First-principles data

- La3Co4Si4 (Immm), (105) surface: DFT-r2SCAN surface energy 1.29 J/m2